Task: estimate the PBE result for InAgS2 (I-4m2).
Answer: computed minimum direct band gap 2.25 eV
In experiments on InAgS2 (chalcopyrite, I-42d), the band gap is 1.9 eV (298 K, low-temperature form).